First-principles data

Crystal; Symmetry; Case; Theory; Remark; Result
a-InGaZnO4 with OH coverage of 6.9 nm⁻²; -; "surface Ga atom (bonded to 4 O, and to O of the adsorbate; 2.4 Å below the adsorbate-free surface's top heavy atom) beside intact adsorbed HCOOH, coverage 0.86 per nm²"; r²SCAN on r²SCAN+rVV10 geometries; "one small patch, and a learned potential made the glass; the surface is metastable, as it has a lower form"; "Q_Bader of Ga (ground state) 1.94 e; final-state partial charge on Ga from Bader analysis, including the charge of the core hole 2.32 e"
α-gallium(III) oxide; R-3c, No. 167; Ta_i; r²SCAN with HSE06 band edges; "a lower state may be missing; spin-orbit coupling matters here, and is left out; less sure for a partly filled d or f shell; an unsure finite-size correction; the host's gap may be too narrow"; "transition level ε(5+/3+) measured from the VBM 3.14 eV; transition level ε(5+/3+) measured down from the CBM 1.50 eV"